Simulation summary

Ba5V5O14 (space group P-3m1) | mBEEF | electronic DOS in a window of about ±0.4 eV centered on the Fermi energy 0.259 states/eV per atom | spin polarization P close to the Fermi level 98.82 % | maximum site-projected spin moment 2.119 μB
ZrPtSe2Te2 (space group P3m1) | mBEEF | electronic DOS in a window of about ±0.4 eV centered on the Fermi energy 0.185 states/eV per atom
Y6MnAs2 (space group P31m), P(As) center, 1 in 6 | r²SCAN | electronic DOS in a window of about ±0.4 eV centered on the Fermi energy 0.514 states/eV per atom | spin polarization P close to the Fermi level 2.45 % | total magnetization of the cell 4.277 μB | maximum site-projected spin moment 3.854 μB
copper monoxide (CuO) (space group I4/m), neutral V(Cu) center, 32-atom cell | r²SCAN+D3(BJ) | electronic DOS in a window of about ±0.4 eV centered on the Fermi energy 0.491 states/eV per atom
Ru4Rh3 (space group P6_3/m) | HSE12 | electronic DOS in a window of about ±0.4 eV centered on the Fermi energy 0.693 states/eV per atom
HfTi5Nb2N8 (space group I4/mmm), Fe substituting for Ti (site 1 of 2), 20% Fe | r²SCAN (remark: doubtful) | electronic DOS in a window of about ±0.4 eV centered on the Fermi energy 0.446 states/eV per atom | spin polarization P close to the Fermi level -4.05 % | total magnetization of the cell 3.634 μB | maximum site-projected spin moment 3.320 μB
Sc2PdAu (space group P4/mmm), neutral Au(Sc) center, 32-atom cell | GGA-PBEsol | electronic DOS in a window of about ±0.4 eV centered on the Fermi energy 0.701 states/eV per atom
La2Pt3AgGe4 (space group C222), Ga substituting for Ge (site 3 of 3), 1 in 12 | r²SCAN | electronic DOS in a window of about ±0.4 eV centered on the Fermi energy 0.443 states/eV per atom